Formula & Symmetry & System & Theory & Electron affinity χ [eV] \\
\hline
SnSi2Ge3 & #119 & (100) facet, 6.1 Å layer with hydrogen surface passivation & DFT (LDA) & 3.26 \\
cesium strontium bromide (CsSrBr3) & #62 & (100) facet, film thickness 8.4 Å & PBE+D4 & 2.30 \\